| crystal | symmetry | case | theory | remark | result |
|---|---|---|---|---|---|
| PdNO₂Br₆ | No. 65 | pressure: 1.5 GPa | r²SCAN+D3(BJ) | - | softest optical mode frequency at q = 0 (negative if unstable) -53.53 1/cm |
| InGaAlP₃ | No. 25 | - | DFT-PBEsol | - | bulk modulus K 79 GPa |
| ordered AlAs₀.₄Sb₀.₆ | No. 119 | constrained to the Ga₅As₂Sb₃ lattice | DFT-PBEsol | - | computed direct band gap 0.982 eV |
| CaSn₂S₃ | No. 139 | +1.5% strain applied along the [100] axis | DFT-PBEsol | - | volume per atom 23.6 Å3/atom |
| BeAg₂SnTe₂Se₂ | No. 5 | - | MACE-MPA-0 (machine-learned potential) | - | transverse wave speed cT in a polycrystalline solid 1.588 km/s; ΘD (elastic) 175.4 K |
| MgZn2Se3 | P31m | - | hybrid DFT (HSE06) | - | computed direct band gap 2.698 eV |
| full-Heusler MnCo₂Sn | - | +1.12% shear, axes [110] and [001] | PBEsol+DMFT | - | computed band gap 0.00 eV |
| Li₂RhSb | No. 216 | - | DFT (r2SCAN) | - | DOS near EF (about ±0.2 eV) 0.446 states/eV per atom; average electron speed at the Fermi level 7.082 10⁵ m/s; free-carrier plasma energy averaged over all directions 6.378 eV; directionally averaged resistivity–mean free path product 8.989 10⁻¹⁶ Ω m² |
| Ag₈Al | No. 139 | (110) in-plane biaxial strain of -1.5% | HISS | - | volume per atom 17.2 Å3/atom |
| AuMg₃Zn₂ | No. 38 | - | PET-OMat-S (machine-learned potential) | without LO-TO splitting | ω_max(Γ) 297 1/cm |
| ScBr₂I | No. 194 | constrained to the TlBr₂I lattice | DFT (r2SCAN) | doubtful: the gap is so narrow that the bands may be crossed or inverted | computed band gap 0.06 eV |
| Ti₃N₄ | No. 12 | - | TASK | - | hole effective mass mh* harmonically averaged over directions 0.566 m0 |
| Pd₃Au | No. 139 | (100) in-plane biaxial strain of -2.25% | PET-OMat-S (machine-learned potential) | - | softest optical mode frequency at q = 0 (negative if unstable) 118.2 1/cm |
| TiPdAl | P63/mmc | +1% biaxial strain in the (0001) plane | WC | - | DOS near EF (about ±0.2 eV) 0.715 states/eV per atom |
| Ta₅Mo | No. 12 | - | hybrid DFT (HSE06) | - | volume per atom 17.6 Å3/atom |
| Rb₂TlInBr₄ | No. 10 | constrained to the K₂TlInBr₄ lattice | HISS+SOC | - | computed band gap 3.49 eV |
| InGa₂Al₃P₆ | No. 156 | - | DFT-PBEsol | doubtful | average high-frequency dielectric constant 9.466; lattice thermal conductivity (κxx + κyy + κzz)/3 at room temperature 30.29 W/m-K; lattice contribution to the thermal conductivity normal to the c axis at room temperature 36.69 W/m-K; κL along the c axis at room temperature 17.49 W/m-K; directionally averaged lattice thermal conductivity at room temperature without isotope scattering 30.67 W/m-K; n∞ (orientational average) 3.077 |
| Hf2SnSe6 | P-3m1 | - | rVV10 | - | heat of formation -0.95 eV atom⁻¹ |
| Li3TaO4 | I-42m | on the lattice of Li3VO4 | DFT (r2SCAN) | - | avg. NN distance rNN 1.872 Å; mean bond length between the Ta site and its 4 nearest neighbours 1.847 Å |
| CsKPdH₂ | No. 107 | - | DFT-PBEsol | doubtful | static dielectric constant 11.2 |
| MgRuTe | No. 216 | - | DFT (LDA) | - | volume per atom 19.1 Å3/atom |
| Al₄NP₂As | No. 8 | - | DFT-PBEsol | - | volume per atom 17.9 Å3/atom |
| BaPtAl₂ | No. 166 | - | AM05 | - | heat of formation -0.66 eV atom⁻¹ |
| TiNbO₄ | No. 65 | - | DFT (r2SCAN) | without LO-TO splitting | ω_max(Γ) 655 1/cm |
| SrLa₂Zn₃ | No. 123 | - | DFT-PBEsol | - | heat of formation -0.23 eV atom⁻¹ |
| H₄SnNBr₃ | No. 146 | - | GAM | - | bulk modulus K 11 GPa |
| ordered MgS₀.₂₅Se₀.₇₅ | No. 221 | +1.6% strain applied along the [110] axis | PET-OMAD-S (machine-learned potential) | - | volume per atom 19.7 Å3/atom |
| TaAuAl | No. 194 | - | r²SCAN+rVV10 | - | DOS near EF (about ±0.2 eV) 0.578 states/eV per atom |
| Ca₂MoO₅ | No. 5 | pressure: 9 GPa | HSEsol | - | computed direct band gap 4.692 eV |
| ordered Sn₀.₂₅Ge₀.₁₂₅Si₀.₆₂₅ | No. 25 | - | PET-OMat-S (machine-learned potential) | - | heat of formation 0.10 eV atom⁻¹ |
| Na4RaP2 | R-3m | - | DFT (r2SCAN) | without LO-TO splitting | ω_max(Γ) 242 1/cm |
| Rb₂TeO₄ | No. 139 | - | r²SCAN+D3(BJ) | - | volume per atom 15.9 Å3/atom |